Crystal, Symmetry, Case, Functional, net spin moment [μB/atom]
CuAgCoBr4, "I-4, tetragonal", +1.5% uniaxial strain along [110], DFT-r2SCAN, 0.43